First-principles data

crystal, space group, case, method, remark, result
tetragonal AcO8TlW2 (123), I-4, -, DFT (r2SCAN), perhaps lowered by a distortion, surface energy σ 0.53 J/m^2
Ruddlesden-Popper Ca4O10Ti3 (001), -, slab: large, the study of adsorption in HSE06+D4 (starting from r2SCAN's structures), -, ΔE_ads(OH) at the HSE06-D4 level 1.39 eV